Calculated properties

crystal & symmetry & method & remark & ΔHf [eV per atom] \\
\hline
orthorhombic ordered SrAuAs₀.₇₅P₀.₂₅ & Imm2, No. 44 & DFT (PBEsol) & - & -0.8 \\
LaAgMgIn4 & P4/mmm & PET-OMAD-S (machine-learned potential) & - & -0.3 \\
rhombohedral Be₃Zn₂S₅ & R3m, No. 160 & r2SCAN+D3(BJ)-ATM & doubtful: it includes the strain energy of another functional's geometry & -1.1 \\
rhombohedral Y₂VPt₃ & R3̄m, No. 166 & DFT (PBEsol) & - & -0.9 \\
tetragonal Sr₄SnTe₅ & I4/mmm, No. 139 & hybrid DFT (HSE06) & - & -1.6 \\
tetragonal NiAg₄ & I4/m, No. 87 & DFT (LDA) & doubtful: it includes the strain energy of another functional's geometry & 0.2 \\
TiRuNiAl & F-43m & DFT (r2SCAN) & - & -0.7 \\
monoclinic Sr₂SnI₆ & C2/m, No. 12 & PET-OMat-S+D3(BJ) (machine-learned potential) & - & -1.6 \\
In4PAsBi2 & P-42m & PET-OMAD-S (machine-learned potential) & - & 0.0 \\
monoclinic ordered Sb₂S₂.₅Te₀.₅ & C2/m, No. 12 & hybrid DFT (HSE06) & - & -0.1 \\
orthorhombic TaTi₃Mo₄ & Pmmm, No. 47 & DFT (PBEsol) & - & -0.1 \\
tetragonal Mo₄CuGa & I422, No. 97 & DFT (PBEsol) & - & 0.1 \\
tetragonal BaZn₃Ga & I4mm, No. 107 & DFT (PBEsol) & - & -0.3 \\
rhombohedral Sb₂S₂Te & R3̄m, No. 166 & HSE06+D3(BJ) & doubtful: it includes the strain energy of another functional's geometry & -0.2 \\
Au3Cu5 & Cmmm & MS1 & - & -0.1 \\
tetragonal LaIrGa₅ & P4/mmm, No. 123 & DFT (LDA) & - & -0.6 \\